First-principles data

Ir adatom on free-standing single-layer 1H-MoS<sub>2</sub> with a 21.8° tilt boundary of 5- and 7-fold rings containing S-S bonds, TS for passing through the sheet
functional: r2SCAN+rVV10
remark: the path didn't fully converge
distance from the sheet's mid-plane: 0.59 Å
Bader charge of Ir: 0.13 e
shortest Ir-S distance: 2.26 Å
shortest Ir-Mo distance: 2.65 Å
deformation energy of the sheet: 2.72 eV

one Rh atom on free-standing monolayer 1H-NbS2 with two S vacancies, one in each face and as close as they can be, at the transition state for passing through
functional: rev-vdW-DF2
distance from the sheet's mid-plane: 0.00 Å
Bader charge of Rh: -0.76 e
Hirshfeld moment of Rh: 0.00 μB
net spin moment: 0 μB
shortest Rh-Nb distance: 2.36 Å
deformation energy of the sheet: 0.82 eV

Na adatom on free-standing single-layer hexagonal BN with a four-atom vacancy (one N plus its three nearest neighbours) whose 6 rim atoms are singly H-terminated, TS for passing through the sheet
functional: r2SCAN+rVV10
distance from the sheet's mid-plane: 0.41 Å
Bader charge of Na: 0.53 e
Hirshfeld moment of Na: 0.36 μB
net spin moment: 1 μB
shortest Na-H distance: 2.20 Å
shortest Na-N distance: 2.67 Å

single Ti atom on free-standing monolayer 1H-WS<sub>2</sub> with a single W vacancy, at its landing site
functional: r2SCAN+rVV10
remark: this method missed its lab check
distance from the sheet's mid-plane: 0.00 Å